First-principles data

At the PBEsol on HSE06 geometries level, a C_Ge-S_Ge pair in α-Ge (at the measured lattice, charge +1, spin 1/2, about C3v symmetry, nucleus: Ge with 4 Ge at 2.44 to 2.50 Å, 3.9 Å from the atom with the most spin, mean of 6 alike) shows a net spin on the atom (in its Voronoi cell) of 0.009 electrons. At the DD-PBE0 on HSE06 geometries level, the Rh_i defect in monoclinic HfO2 (charge +2, spin 1/2, about Ci symmetry, nucleus: Rh with 4 O at 2.00 to 2.01 Å and 2 Hf at 2.57 Å, part of the defect and with the most spin) shows a net spin on the atom (in its Voronoi cell) of 0.808 electrons. At the DFT-HSE06 level, the Y_La defect in hexagonal La2O3 (charge -1, spin 1/2, about Cs symmetry, nucleus: La with 7 O at 2.37 to 2.86 Å, with the most spin) (remark: the defect's images may have set the spin's place) shows a net spin on the atom (in its Voronoi cell) of 0.088 electrons, a net p spin on the atom (in its PAW sphere) of 0.003 electrons, a net d spin on the atom (in its PAW sphere) of 0.038 electrons and a net f spin on the atom (in its PAW sphere) of 0.010 electrons. At the r²SCAN on HSE06 geometries level, an O_C-Sn_C pair in C (space group No. 227) (charge -1, spin 1/2, about C1 symmetry, nucleus: C with 3 C at 1.48 to 1.54 Å and 1 Sn at 2.22 Å, 2.97 Å from the atom with the most spin) shows a net spin on the atom (in its Voronoi cell) of 0.040 electrons. According to DD-PBE0 on HSE06 geometries, Mg on Si's site in 3C-SiC (space group F-43m) (3C polytype, charge +1, spin 3/2, about Td symmetry, nucleus: Si with 4 C at 1.86 to 1.89 Å, 1.86 Å from the atom with the most spin, mean of 12 alike) has a net spin on the atom (in its Voronoi cell) of 0.005 electrons. At the r²SCAN on HSE06 geometries level, Ni on Ge's site in rutile GeO2 (space group P42/mnm) (charge -2, spin 1, about D2h symmetry, nucleus: O with 2 Ge at 1.81 Å and 1 Ni at 1.99 Å, 1.99 Å from the atom with the most spin, mean of 4 alike) shows a net spin on the atom (in its Voronoi cell) of 0.047 electrons. According to r²SCAN on HSE06 geometries, the W_Ti defect in tetragonal SrTiO3 (charge +1, spin 1/2, about C1 symmetry, nucleus: Ti with 6 O at 1.89 to 2.00 Å, 3.92 Å from the atom with the most spin) (remark: some of the distortion may be the host's own) has a net spin on the atom (in its Voronoi cell) of 0.086 electrons. At the DFT-HSE06 level, an Au_Si-Mn_i pair in Si-I (charge -1, spin 5/2, about C3v symmetry, nucleus: Si with 3 Si at 2.33 to 2.39 Å, 1 Au at 2.43 Å and 1 Mn at 2.76 Å, 2.76 Å from the atom with the most spin, mean of 3 alike) (remark: sensitive to the k-mesh) shows a net spin on the atom (in its Voronoi cell) of 0.049 electrons, a net s spin on the atom (in its PAW sphere) of 0.003 electrons, a net p spin on the atom (in its PAW sphere) of 0.014 electrons and a net d spin on the atom (in its PAW sphere) of 0.003 electrons. At the DFT-HSE06 level, a Ta_Hf-Y_Zr pair in ordered Hf0.5Zr0.5O2 (space group No. 7) (polar orthorhombic phase, Hf and Zr in alternate (001) planes, charge -1, spin 1/2, about C1 symmetry, nucleus: Hf with 7 O at 2.05 to 2.28 Å, 3.79 Å from the atom with the most spin) shows a net spin on the atom (in its Voronoi cell) of 0.004 electrons and a net d spin on the atom (in its PAW sphere) of 0.003 electrons. At the DFT-HSE06 level, Cr on Ga's site in zinc-blende GaP (space group F-43m) (charge 0, spin 3/2, about C3v symmetry, nucleus: P with 3 Ga at 2.35 Å and 1 Cr at 2.38 Å, 2.38 Å from the atom with the most spin) shows a net spin on the atom (in its Voronoi cell) of 0.001 electrons, a net s spin on the atom (in its PAW sphere) of -0.002 electrons, a net p spin on the atom (in its PAW sphere) of -0.028 electrons and a net d spin on the atom (in its PAW sphere) of 0.006 electrons. According to PBEsol on HSE06 geometries, Pd on Al's site in wurtzite AlN (space group P63mc) (charge 0, spin 3/2, about C3v symmetry, nucleus: Pd with 4 N at 2.08 to 2.10 Å, part of the defect and with the most spin) has a net spin on the atom (in its Voronoi cell) of 1.291 electrons. According to DFT-HSE06, a Cd_In-Cd_In pair in ZB InP (charge -1, spin 1/2, about C2v symmetry, nucleus: In with 4 P at 2.52 to 2.57 Å, 2.52 Å from the atom with the most spin, mean of 2 alike) (remark: probably depends on the cell's size) has a net spin on the atom (in its Voronoi cell) of -0.004 electrons, a net s spin on the atom (in its PAW sphere) of -0.003 electrons, a net p spin on the atom (in its PAW sphere) of -0.008 electrons and a net d spin on the atom (in its PAW sphere) of 0.007 electrons. According to PBEsol on HSE06 geometries, a Hf_Si-Hf_Si pair in alpha-quartz SiO2 (space group No. 154) (charge +1, spin 1/2, about C1 symmetry, nucleus: Si with 4 O at 1.60 to 1.61 Å, 3.29 Å from the atom with the most spin) has a net spin on the atom (in its Voronoi cell) of 0.000 electrons. According to DFT-HSE06, Zr on Al's site next to interstitial H in α-Al2O3 (space group R-3c) (charge -1, spin 1/2, about C1 symmetry, nucleus: Zr with 1 H at 1.77 Å and 6 O at 2.07 to 2.22 Å, part of the defect and with the most spin) has a net spin on the atom (in its Voronoi cell) of 0.652 electrons, a net s spin on the atom (in its PAW sphere) of 0.054 electrons, a net p spin on the atom (in its PAW sphere) of -0.001 electrons, a net d spin on the atom (in its PAW sphere) of 0.536 electrons and a net f spin on the atom (in its PAW sphere) of 0.001 electrons. According to r²SCAN on HSE06 geometries, a Ge_Zr-Sr_Zr pair in monoclinic ZrO2 (space group No. 14) (charge -1, spin 1/2, about C1 symmetry, nucleus: Zr with 7 O at 2.07 to 2.21 Å, 2.16 Å from the atom with the most spin) (remark: this charge is never the stable one) has a net spin on the atom (in its Voronoi cell) of -0.006 electrons. At the r²SCAN on HSE06 geometries level, Si on B's site next to a vacancy of B in BN (space group F-43m) (charge 0, spin 1, about Cs symmetry, nucleus: Si with 4 N at 1.62 to 1.72 Å, part of the defect, 4.0 Å from the atom with the most spin) shows a net spin on the atom (in its Voronoi cell) of 0.004 electrons. According to DD-PBE0 on HSE06 geometries, Be on Ga's site next to Si on Ga's site in β-Ga2O3 (space group C2/m) (charge +1, spin 1/2, on the Ga site with 4 O at a mean 1.84 Å and the Ga site with 4 O at a mean 1.84 Å, about Cs symmetry, nucleus: Si with 4 O at 1.64 to 1.65 Å, part of the defect, 3.22 Å from the atom with the most spin) has a net spin on the atom (in its Voronoi cell) of -0.001 electrons. At the r²SCAN on HSE06 geometries level, the Co_Ti defect in anatase TiO2 (charge -1, spin 2, about Cs symmetry, nucleus: Co with 6 O at 1.88 to 2.09 Å, part of the defect and with the most spin) shows a net spin on the atom (in its Voronoi cell) of 3.067 electrons. According to DFT-HSE06, the Rh_In defect in c-In2O3 (charge +1, spin 1/2, on the In site with 6 O at a mean 2.18 Å, about Ci symmetry, nucleus: Rh with 6 O at 1.99 to 2.05 Å, part of the defect and with the most spin) has a net spin on the atom (in its Voronoi cell) of 0.765 electrons, a net s spin on the atom (in its PAW sphere) of 0.004 electrons, a net p spin on the atom (in its PAW sphere) of 0.003 electrons and a net d spin on the atom (in its PAW sphere) of 0.748 electrons. At the r²SCAN on HSE06 geometries level, the Hg_Si defect in zinc-blende Si0.5Ge0.5 (an ordered alloy, charge 0, spin 1, about C3v symmetry, nucleus: Si with 4 Ge at 2.36 to 2.41 Å, 2.36 Å from the atom with the most spin, mean of 3 alike) (remark: the ground state is unsure) shows a net spin on the atom (in its Voronoi cell) of 0.009 electrons. According to r²SCAN on HSE06 geometries, an Al_Si-Ti_Hf pair in HfSiO4 (space group No. 141) (charge +1, spin 1, about C1 symmetry, nucleus: Hf with 8 O at 2.05 to 2.29 Å, 2.2 Å from the atom with the most spin) has a net spin on the atom (in its Voronoi cell) of -0.011 electrons. According to PBEsol on HSE06 geometries, a W_In-Zn_Ga pair in InGaZnO4 (space group No. 10) (Ga and Zn ordered in rows, charge +1, spin 1/2, on the In site with 6 O at a mean 2.19 Å, about C1 symmetry, nucleus: W with 6 O at 1.87 to 2.07 Å, part of the defect and with the most spin) has a net spin on the atom (in its Voronoi cell) of 0.654 electrons. At the PBEsol on HSE06 geometries level, the Pd_Si defect in beta-Si3N4 (charge +1, spin 1/2, about Cs symmetry, nucleus: Pd with 4 N at 1.83 to 1.98 Å, part of the defect and with the most spin) shows a net spin on the atom (in its Voronoi cell) of 0.326 electrons. According to r²SCAN on HSE06 geometries, a Ga_As-N_As pair in cubic GaAs (charge +1, spin 1/2, about C1 symmetry, nucleus: Ga with 3 As at 2.43 to 2.45 Å and 1 Ga at 2.56 Å, 2.56 Å from the atom with the most spin) has a net spin on the atom (in its Voronoi cell) of 0.186 electrons.